Calculated properties

| crystal | symmetry | case | method | lowest q = 0 optical phonon frequency ν_opt (minus sign if imaginary) [cm⁻¹] |
|---|---|---|---|---|
| PdAuAgIn intermetallic | No. 119 | -3.6% biaxial (100) strain at constant perpendicular cell length | SevenNet-0 (machine-learned potential) | 91.72 |
| CuAgB₂S₄ | No. 82 | +1.2% (100) biaxial strain | DFT-PBEsol | 65.09 |